* beta-gallia (space group C2/m, No. 12), gallium monovacancy adjacent to a substitutional magnesium impurity at the gallium site, on the Ga site with 4 O neighbours at a mean 1.84 Å and the Ga site with 6 O neighbours at a mean 2.00 Å, net spin 1 μB at charge +1 and 2 μB at charge 0, in a metastable form at charge +1 and 0: DD-r²SCAN (remark: the same atoms are lower as another defect; may be a broken-symmetry spin state; one charge is never the lowest (negative U); the pair isn't bound at some charges; the carrier's state changes on the way, so the curve is extrapolated; such barriers missed their lab check, and real ones can be far lower) Marcus barrier for electron capture in charge state +1 1.05 eV